DFT-r2SCAN run on Cd4SeTeS2 in Amm2, biaxial ε_∥ = -0.8%, (100) plane finished: mean atomic volume = 28.4 Å3/atom
DFT (LDA) run on C12H16Cl2AgN4O8 in P-1 finished: mean atomic volume = 8.9 Å3/atom